First-principles data

the aqueous half-reaction [Cu(C5H7O2)2(H2O)2] + e⁻ ⇌ [Cu(C5H7O2)2]⁻ + 2 H2O (ligand, in any protonation state: acetylacetonate) was studied in r²SCAN-D4/SMD//B3LYP-D4 with no outer waters and a literature proton hydration energy (remark: the same calculation in ωB97M-V/SMD missed its lab check; the method's mean absolute error on like measurements is 0.26 V), where its standard reduction potential E° versus the standard hydrogen electrode equals -0.68 V.
the aqueous half-reaction [Cu(H2P2O7)(H2O)5] + e⁻ ⇌ [Cu(H2P2O7)(H2O)2]⁻ + 3 H2O (ligand, in any protonation state: pyrophosphate) was studied in PBE0-D3(BJ)/SMD//B3LYP-D4 with 12 explicit outer waters (remark: the method's mean absolute error on like measurements is 0.19 V), where its standard reduction potential E° versus the standard hydrogen electrode equals 0.27 V.
Within r²SCAN-D4/SMD//B3LYP-D4 with no outer waters, the combined e⁻ and H⁺ addition to [WO2Cl(OH)3]²⁻ forming [WOCl(OH)4]²⁻ in aqueous solution (remark: the same calculation in ωB97M-V/SMD missed its lab check; the method's mean absolute error on like measurements is 0.26 V) is found to have a standard reduction potential E° versus the standard hydrogen electrode of -0.94 V.
Within PBE0-D3(BJ)/SMD//B3LYP-D4 with no outer waters and a literature proton hydration energy, the aqueous half-reaction [Cu(H2PO4)2(H2O)4] + e⁻ ⇌ [Cu(H2PO4)2(H2O)]⁻ + 3 H2O (ligand, in any protonation state: phosphate) (remark: the same calculation in ωB97M-V/SMD missed its lab check; the method's mean absolute error on like measurements is 0.38 V) is found to have a standard reduction potential E° versus the standard hydrogen electrode of 0.27 V.
Within PBE0-D3(BJ)/SMD//B3LYP-D4 with no outer waters and a literature proton hydration energy, the aqueous half-reaction [Ni(NH3)5(H2O)]³⁺ + e⁻ → [Ni(NH3)5(H2O)]²⁺ (remark: the same calculation in ωB97M-V/SMD missed its lab check; the method's mean absolute error on like measurements is 0.38 V) is found to have a standard reduction potential E° versus the standard hydrogen electrode of 1.66 V.
the aqueous half-reaction [MoO3F(H2O)2]⁻ + H⁺ + e⁻ ⇌ [MoOF(OH)3(H2O)]⁻ was studied in r²SCAN-D4/SMD//B3LYP-D4 with 12 explicit outer waters (remark: the method's mean absolute error on like measurements is 0.30 V), where its standard reduction potential E° versus the standard hydrogen electrode equals -0.27 V.
Within DLPNO-CCSD(T)/CBS//B3LYP-D4 plus ωB97M-V/SMD solvation with no outer waters, the aqueous redox couple [PtCl2(OH)4]²⁻/[PtCl2(OH)2]²⁻, written as [PtCl2(OH)4]²⁻ + 2 H⁺ + 2 e⁻ ⇌ [PtCl2(OH)2]²⁻ + 2 H2O (remark: the same calculation in ωB97M-V/SMD missed its lab check; the method's mean absolute error on like measurements is 0.29 V) is found to have a standard reduction potential E° versus the standard hydrogen electrode of 1.03 V.
aqueous [TeO2F3(OH)]²⁻ + 2 H⁺ + 2 e⁻ → [TeOF3(OH)]²⁻ + H2O was studied in ωB97M-V/C-PCM//B3LYP-D4 with no outer waters (remark: the same calculation in ωB97M-V/SMD missed its lab check), where its standard reduction potential E° versus the standard hydrogen electrode equals 1.04 V.
the combined e⁻ and H⁺ addition to [VO2F2(OH)]²⁻ forming [VOF2(OH)2]²⁻ in aqueous solution was studied in r²SCAN-D4/SMD//B3LYP-D4 with 12 explicit outer waters (remark: the method's mean absolute error on like measurements is 0.30 V), where its standard reduction potential E° versus the standard hydrogen electrode equals 0.28 V.
the one-electron reduction of aqueous [TiCl4(H2O)2] to [TiCl4(H2O)2]⁻ was studied in PBE0-D3(BJ)/SMD//B3LYP-D4 with no outer waters and a literature proton hydration energy (remark: the same calculation in ωB97M-V/SMD missed its lab check; the method's mean absolute error on like measurements is 0.38 V), where its standard reduction potential E° versus the standard hydrogen electrode equals 0.32 V.
Within PBE0-D3(BJ)/SMD//B3LYP-D4 with 12 explicit outer waters, the aqueous half-reaction [SbF4(OH)2]⁻ + 2 H⁺ + 2 e⁻ ⇌ [SbF4(H2O)]⁻ + H2O (remark: the method's mean absolute error on like measurements is 0.19 V) is found to have a standard reduction potential E° versus the standard hydrogen electrode of 0.62 V.
Within ωB97M-V/SMD//B3LYP-D4 with no outer waters, the one-electron reduction of [WOF3(OH)(H2O)] to [WOF3(H2O)2] in water with uptake of one H⁺ (remark: this method missed its lab check; the method's mean absolute error on like measurements is 0.49 V) is found to have a standard reduction potential E° versus the standard hydrogen electrode of -0.24 V.
the electrode reaction [Cu(H2PO2)(H2O)5]⁺ + e⁻ ⇄ [Cu(H2PO2)(H2O)2] + 3H2O (aqueous) (ligand, in any protonation state: hypophosphite) was studied in ωB97M-V/C-PCM//B3LYP-D4 with no outer waters and a literature proton hydration energy (remark: the same calculation in ωB97M-V/SMD missed its lab check), where its standard reduction potential E° versus the standard hydrogen electrode equals 0.65 V.
Within r²SCAN-D4/SMD//B3LYP-D4 with no outer waters and a literature proton hydration energy, the aqueous [Cu(C5H10NO2S)(H2O)3]⁺/[Cu(C5H10NO2S)(H2O)2] couple (one e⁻ consumed, H2O released) (ligand, in any protonation state: L-methioninate) (remark: the same calculation in ωB97M-V/SMD missed its lab check; the method's mean absolute error on like measurements is 0.26 V) is found to have a standard reduction potential E° versus the standard hydrogen electrode of 0.00 V.